Computed values

compound  symmetry  case  method  remark  result
LaFeSi  -  (100) film, around 8 Å in thickness, indices relative to the ordered structure's axes, outermost La exchanged for Li  DFT-PBEsol  -  average nearest-neighbor distance ⟨d_NN⟩ 2.358 Å; distance between the outermost atomic planes 5.830 Å; nearest-neighbor distance between a substituted site and the rest of the film 2.540 Å
TaNbC  Cm  carbon-site phosphorus (site 2 of 2), 16.7% P substitution  SCAN  -  D(E) averaged from about 0.4 eV below to about 0.4 eV above E_F 0.367 states/eV per atom
ordered Mg₀.₇₅Zn₀.₂₅O  Pm3̄m  oxygen-site sulfur (next to 6 Mg), 1/16 substitution  MACE-MPA-0 (machine-learned potential)  -  substitutional energy 5.0 eV
ordered Cd₀.₅Zn₀.₅S₀.₅Se₀.₅  P3m1  (112̄0) surface, 6.1-Å-thick slab  DFT-PBE  -  average nearest-neighbor distance ⟨d_NN⟩ 2.406 Å; separation of the film's two opposite outermost atomic planes 4.691 Å; shortest interatomic distance 2.292 Å
Na₂BrF  P4/mmm  -  PET-MAD-S 1.6 (machine-learned potential)  -  volume per atom 21 Å³ per atom
ordered NbS₁.₅Te₀.₅  Pmn2₁  sheet, 1L  DFT-r2SCAN  -  D(E) averaged from about 0.2 eV below to about 0.2 eV above E_F 0.726 states/eV per atom
GeBiSbS₄  R3m  neutral vacant germanium site, calculated in a cell of 28 atoms  HSE06@PBE  -  theoretical widest DOS gap near the Fermi level E_F 0.790 eV; theoretical occupied-unoccupied gap 0.790 eV
B20 ReSi  -  (001) surface, 7.1-Å-thick slab  DFT-PBEsol  -  D(E) averaged from about 0.2 eV below to about 0.2 eV above E_F 0.741 states/eV per atom
W₂MoS₅Se  -  sulfur-site bromine (site 4 of 5) in a sheet, 1/15 substitution  DFT-PBEsol  -  theoretical widest DOS gap near the Fermi level E_F 1.289 eV; theoretical occupied-unoccupied gap 0.115 eV
TaSSe  P3m1  neutral vacant tantalum site (site 4 of 4), 36-atom supercell, elemental reference states  PBE+D3(BJ)  -  E_form 4.1 eV
NbW₂MoS₈  Pmm2  neutral vacant tungsten site (site 2 of 2), 24-atom supercell, elemental reference states  PET-OMAD-S (machine-learned potential)  doubtful: it includes the strain energy of another functional's geometry  E_form 6.4 eV
ordered MgGa₀.₅Al₁.₅O₄  C2/m  neutral vacant oxygen site (next to 2 Al, 1 Ga and 1 Mg), calculated in a cell of 28 atoms  DFT-PBE  -  mean radial displacement of the defect's first coordination shell (positive outward) -0.036 Å; maximum change in position of a host atom 0.618 Å